Q: What does r2SCAN+rVV10 give for one CO2 molecule in Si22C22O33H66 model of organosilicate glass (SiCOH) with a methyl-to-silicon ratio of 1 (transition state with closest guest–host pair O···H at 2.40 Å, in one cell's bottleneck centred 2.23 Å from the nearest atom of the glass without the guest) (remark: the glass is a bond-switching model; one of the path's saddles is unconfirmed, so the barrier may be too low)?
A: The highest harmonic eigenfrequency of the guest with the glass immobilised is 2410 1/cm, the guest harm. vib. freq. (2nd highest, glass fixed) is 1350 1/cm, the 3rd highest guest harmonic frequency in the frozen-host approximation is 640 1/cm, the rigid-host harmonic frequency ω of guest mode 4 (in descending order of frequency) is 640 1/cm, the rigid-host harmonic frequency ω of guest mode 5 (in descending order of frequency) is 150 1/cm and the rigid-host harmonic frequency ω of guest mode 6 (in descending order of frequency) is 70 1/cm.

Q: What does r2SCAN+rVV10 give for one H2O molecule in amorphous phase of Ga2O3 (at rest in the lowest-energy site of one cell, centered 2.59 Å from the nearest atom of the pristine glass, shortest contact H–O 1.43 Å) (remark: a learned potential made the glass; bonds of the glass change; for the intact gas, which may also react with the glass)?
A: The rigid-host harmonic frequency ω of guest mode 7 (in descending order of frequency) is 480 1/cm, the rigid-host harmonic frequency ω of guest mode 8 (in descending order of frequency) is 320 1/cm and the rigid-host harmonic frequency ω of guest mode 9 (in descending order of frequency) is 230 1/cm.

Task: estimate the r2SCAN+rVV10 result for one CO2 molecule in amorphous phase of Si4O5N2 (transition-state structure in a ring of 6 Si, 1 N and 5 O atoms at the bottleneck of a single cell, with a closest contact of 2.43 Å (C–O), centered 1.97 Å from the nearest atom in the unperturbed amorphous network) (remark: a learned potential made the glass; for the intact gas, which may also react with the glass).
Answer: highest harmonic eigenfrequency of the guest with the glass immobilised 2400 1/cm, guest harm. vib. freq. (2nd highest, glass fixed) 1340 1/cm, 3rd highest guest harmonic frequency in the frozen-host approximation 620 1/cm, rigid-host harmonic frequency ω of guest mode 4 (in descending order of frequency) 610 1/cm, rigid-host harmonic frequency ω of guest mode 5 (in descending order of frequency) 340 1/cm and rigid-host harmonic frequency ω of guest mode 6 (in descending order of frequency) 220 1/cm

Q: What does r2SCAN+rVV10 give for one CH4 molecule in organosilicate glass (SiCOH) with CH2 as a quarter of its bridges (modelled as Si32C16O48H32) (at one cell's lowest site, centred 2.5 Å from the nearest atom of the undisturbed glass, closest contact H to H 2.32 Å, at rest) (remark: the glass is a bond-switching model)?
A: The rigid-host harmonic frequency ω of guest mode 13 (in descending order of frequency) is 120 1/cm and the rigid-host harmonic frequency ω of guest mode 14 (in descending order of frequency) is 100 1/cm.

Task: estimate the r2SCAN+rVV10 result for one CO2 molecule in Si40C44H60 model of a-SiC:H at 42 at% H (at rest in the lowest-energy site of one cell, centered 2.15 Å from the nearest atom of the pristine glass, shortest contact O–H 2.11 Å) (remark: the glass is a bond-switching model; for the intact gas, which may also react with the glass).
Answer: rigid-host harmonic frequency ω of guest mode 7 (in descending order of frequency) 150 1/cm, rigid-host harmonic frequency ω of guest mode 8 (in descending order of frequency) 120 1/cm and rigid-host harmonic frequency ω of guest mode 9 (in descending order of frequency) 100 1/cm

Task: estimate the r2SCAN+rVV10 result for one triplet O2 molecule in carbon-doped oxide (SiCOH) with two CH3 for every three Si (amorphous Si27C18O45H54 model) (at rest in the lowest-energy site of one cell, centered 2.62 Å from the nearest atom of the pristine glass, shortest contact O–H 2.61 Å) (remark: the glass is a bond-switching model; the search can miss sites where the gas takes an electron or reacts).
Answer: highest harmonic eigenfrequency of the guest with the glass immobilised 1630 1/cm, guest harm. vib. freq. (2nd highest, glass fixed) 90 1/cm, 3rd highest guest harmonic frequency in the frozen-host approximation 90 1/cm, rigid-host harmonic frequency ω of guest mode 4 (in descending order of frequency) 80 1/cm, rigid-host harmonic frequency ω of guest mode 5 (in descending order of frequency) 60 1/cm and rigid-host harmonic frequency ω of guest mode 6 (in descending order of frequency) 40 1/cm

Task: estimate the r2SCAN+rVV10 result for one CO molecule in phosphosilicate glass with one P to eight Si (modelled as Si32P4O74) (at one cell's lowest site, centred 3.23 Å from the nearest atom of the undisturbed glass, closest contact C to O 3.14 Å, at rest) (remark: the glass is a bond-switching model).
Answer: highest harmonic eigenfrequency of the guest with the glass immobilised 2170 1/cm, guest harm. vib. freq. (2nd highest, glass fixed) 130 1/cm, 3rd highest guest harmonic frequency in the frozen-host approximation 80 1/cm, rigid-host harmonic frequency ω of guest mode 4 (in descending order of frequency) 70 1/cm, rigid-host harmonic frequency ω of guest mode 5 (in descending order of frequency) 60 1/cm and rigid-host harmonic frequency ω of guest mode 6 (in descending order of frequency) 50 1/cm

Task: estimate the r2SCAN+rVV10 result for one NH3 molecule in Si30C10O55H30 supercell representing OSG (SiCOH) with 1 terminal methyl per 3 Si (at rest in the lowest-energy site of one cell, centered 2.63 Å from the nearest atom of the pristine glass, shortest contact H–O 2.51 Å) (remark: the glass is a bond-switching model).
Answer: highest harmonic eigenfrequency of the guest with the glass immobilised 3550 1/cm, guest harm. vib. freq. (2nd highest, glass fixed) 3550 1/cm, 3rd highest guest harmonic frequency in the frozen-host approximation 3430 1/cm, rigid-host harmonic frequency ω of guest mode 4 (in descending order of frequency) 1650 1/cm, rigid-host harmonic frequency ω of guest mode 5 (in descending order of frequency) 1640 1/cm and rigid-host harmonic frequency ω of guest mode 6 (in descending order of frequency) 1060 1/cm

Q: What does r2SCAN+rVV10 give for one He atom in densified amorphous SiO2 (at one cell's lowest site, centred 2.64 Å from the nearest atom of the undisturbed glass, closest contact He to O 2.68 Å, at rest) (remark: the glass is a bond-switching model)?
A: The highest harmonic eigenfrequency of the guest with the glass immobilised is 250 1/cm, the guest harm. vib. freq. (2nd highest, glass fixed) is 170 1/cm and the 3rd highest guest harmonic frequency in the frozen-host approximation is 140 1/cm.

Q: What does r2SCAN+rVV10 give for one H2O molecule in FSG (SiOF) with 7 at.% F (modeled as Si36F8O68) (at rest in the lowest-energy site of one cell, centered 3.23 Å from the nearest atom of the pristine glass, shortest contact H–F 2.33 Å) (remark: the glass is a bond-switching model)?
A: The rigid-host harmonic frequency ω of guest mode 7 (in descending order of frequency) is 90 1/cm and the rigid-host harmonic frequency ω of guest mode 8 (in descending order of frequency) is 80 1/cm.

Q: What does r2SCAN+rVV10 give for one CH4 molecule in a-Si:H with C_H = 10 at.% (simulation cell: H12Si108) (energetically preferred site in one glass model, centered 2.53 Å from the nearest atom of the unperturbed network, closest approach H–H at 2.21 Å, guest at rest) (remark: a learned potential made the glass)?
A: The rigid-host harmonic frequency ω of guest mode 13 (in descending order of frequency) is 150 1/cm, the rigid-host harmonic frequency ω of guest mode 14 (in descending order of frequency) is 130 1/cm and the rigid-host harmonic frequency ω of guest mode 15 (in descending order of frequency) is 90 1/cm.

Q: What does r2SCAN+rVV10 give for one Ne atom in hydrogenated silicon nitride glass (SiN:H, H atomic fraction 20%) represented by Si44N62H26 (TS, bottleneck of a single cell, ring of 8 Si + 8 N, center 1.87 Å from nearest unperturbed host atom, min. contact Ne–H 2.12 Å) (remark: the glass is a bond-switching model; the barrier is only a lower bound for its path; the top is approximate, as no saddle converged)?
A: The highest harmonic eigenfrequency of the guest with the glass immobilised is 320 1/cm and the guest harm. vib. freq. (2nd highest, glass fixed) is 250 1/cm.